DFT results

With ωB97X-D3(BJ), we obtain for gaseous Rh(NO)⁺ (doublet, cation of: nitrosylrhodium) an E_ZPE of 0.196 eV.
With ωB97X-D3(BJ), we obtain for gaseous IrS2 (name: iridium disulfide) an E_ZPE of 0.077 eV.
Calculations on gaseous TeF3⁺ (singlet, cation of: tellurium trifluoride) with ωB97X-D3(BJ) yield an E_ZPE of 0.189 eV.
With ωB97X-D3(BJ), we obtain for gaseous Nb(NtBu)(NEt2)⁺ (doublet, rearranged, cation of: (tert-butylimido)(diethylamido)niobium) an E_ZPE of 7.294 eV.
Calculations on gaseous CCl4⁺ (doublet, in loosely held pieces, cation of: carbon tetrachloride) with ωB97X-D3(BJ) yield an E_ZPE of 0.243 eV, a harmonic frequency of the softest vibrational mode of 44 cm-1 and a maximum harmonic wavenumber ν̃_max of 1032 cm-1.
Calculations on gaseous AlCl(PH3)⁻ (doublet, anion of: chloro(phosphine)aluminium) with ωB97X-D3(BJ) yield an E_ZPE of 0.709 eV, a harmonic frequency of the softest vibrational mode of 50 cm-1 and a maximum harmonic wavenumber ν̃_max of 2453 cm-1.
With ωB97X-D3(BJ), we obtain for gaseous Mo(C2H4)⁻ (quartet, anion of: (ethylene)molybdenum) (remark: a ground state's spin is unsure) an E_ZPE of 1.383 eV, a harmonic frequency of the softest vibrational mode of 487 cm-1 and a maximum harmonic wavenumber ν̃_max of 3132 cm-1.
With ωB97X-D3(BJ), we obtain for gaseous FeF2(CO)4⁺ (sextet, cation of: tetracarbonyldifluoroiron) (remark: a ground state's spin is unsure) an E_ZPE of 0.896 eV.